The neutral Mo vacancy (V_Mo) in cubic YZrMo4 [F-43m, No. 216] (supercell size: 24 atoms, reference: pure elements) was studied in r2SCAN meta-GGA, where its ΔEf equals 3.19 eV.